Simulation summary

Formula & Space group & Method & Result \\
\hline
BiCa₃O₃Cl₃ & No. 62 & r2SCAN meta-GGA & average on-site force constant of Ca 106 N/m; average on-site force constant of Bi 308 N/m; average on-site force constant of O 169 N/m; average on-site force constant of Cl 49 N/m \\
PdBa₄O₆ & No. 167 & r2SCAN meta-GGA & average on-site force constant of Ba 108 N/m; average on-site force constant of Pd 452 N/m; average on-site force constant of O 117 N/m \\